{"compound": "Cu", "space_group": "Fm-3m", "system": "cleavage through a sheet of Ti on Cu sites in the (100) plane, 3.92 Ti per nm² or 1 per 4 primitive cells of the plane, neutral cell, cut between atomic planes 1.79 Å apart", "method": "DFT (r2SCAN)", "largest atomic magnetic moment (at a rigid opening of 0.45 Å) [μB]": 0.67, "largest atomic magnetic moment (at a rigid opening of 0.65 Å) [μB]": 0.75, "largest atomic magnetic moment (at a rigid opening of 0.9 Å) [μB]": 0.82, "largest atomic magnetic moment (at a rigid opening of 1.4 Å) [μB]": 0.90, "largest atomic magnetic moment (at a rigid opening of 2.2 Å) [μB]": 0.99, "largest atomic magnetic moment (rigidly separated, far apart) [μB]": 1.04}
{"compound": "cubic BeTe (beryllium telluride)", "space_group": "F-43m, #216", "system": "cleavage along the (111) plane, cleaved between atomic layers 2.45 Å apart, one surface Be-terminated and the other Te-terminated", "method": "DFT (r2SCAN)", "largest atomic magnetic moment (at a rigid opening of 2.6 Å) [μB]": 0.09, "largest atomic magnetic moment (at a rigid opening of 3.6 Å) [μB]": 0.12}
{"compound": "hexagonal WC (tungsten monocarbide)", "space_group": "P-6m2, #187", "system": "unsupported nanowire of diameter 0.43 nm with its axis along [0001], made, 4 atoms/cell, cell formula W2C2", "method": "RPBE on rescaled r2SCAN geometries", "remark": "partly reconstructed from the ideal cut; a lower magnetic state may have been missed; another spin state competes", "largest atomic magnetic moment [μB]": 1.32, "lowest atomic magnetic moment (negative if opposed to the largest) [μB]": -0.85, "net sum of the atomic magnetic moments (per 4-atom cell) [μB]": 0.76}
{"compound": "AlN", "space_group": "P63mc", "system": "cleavage through a sheet of Cd on Al sites in the (10-10) plane, wurtzite structure, 1.62 Cd per nm² or 1 per 4 primitive cells of the plane, neutral cell, cut between atomic planes 1.79 Å apart, with Al and N outermost on both sides", "method": "DFT (r2SCAN)", "largest atomic magnetic moment (at a rigid opening of 0.25 Å) [μB]": 0.39, "largest atomic magnetic moment (at a rigid opening of 0.45 Å) [μB]": 0.40, "largest atomic magnetic moment (at a rigid opening of 0.65 Å) [μB]": 0.41, "largest atomic magnetic moment (at a rigid opening of 0.9 Å) [μB]": 0.41, "largest atomic magnetic moment (at a rigid opening of 1.4 Å) [μB]": 0.43, "largest atomic magnetic moment (at a rigid opening of 2.2 Å) [μB]": 0.47}
{"compound": "cubic Nb3Al (triniobium aluminide)", "space_group": "Pm-3n, #223", "system": "freestanding 1.01-nm-thick (110)-oriented thin film, slab of 11 atomic layers cleaved to leave Nb 0.92 Å above the underlying Al plane on each face", "method": "RPBE on rescaled r2SCAN geometries", "remark": "functionals differ widely on its moments", "largest atomic magnetic moment [μB]": 0.00}
{"compound": "Al3Ti", "space_group": "I4/mmm", "system": "free-standing 1.58 nm diameter [100] nanowire, D022 structure, 48 atoms per repeat, as Al36Ti12", "method": "PBEsol on rescaled r2SCAN geometries", "remark": "functionals differ widely on its moments", "largest atomic magnetic moment [μB]": 0.33, "lowest atomic magnetic moment (negative if opposed to the largest) [μB]": -0.04, "net sum of the atomic magnetic moments (per 48-atom cell) [μB]": 1.41}
{"compound": "tetragonal Al3Zr (zirconium trialuminide)", "space_group": "I4/mmm, #139", "system": "freestanding 0.44-nm-thick (101)-oriented thin film, D0₂₃, 9 atomic layers, symmetric Al termination, cleaved 0.49 Å above the next Al plane", "method": "PBEsol on rescaled r2SCAN geometries", "remark": "the relaxation wasn't fully converged; functionals differ widely on its moments", "largest atomic magnetic moment [μB]": 0.00}
{"compound": "orthorhombic TiSi2 (titanium disilicide)", "space_group": "Cmcm, #63", "system": "unsupported nanowire of diameter 0.78 nm with its axis along [001], made, 12 atoms/cell, cell formula Ti4Si8", "method": "DFT (r2SCAN)", "remark": "magnetic here, unlike the bulk, perhaps spuriously", "largest atomic magnetic moment [μB]": 0.95, "lowest atomic magnetic moment (negative if opposed to the largest) [μB]": -0.12, "net sum of the atomic magnetic moments (per 12-atom cell) [μB]": 1.43}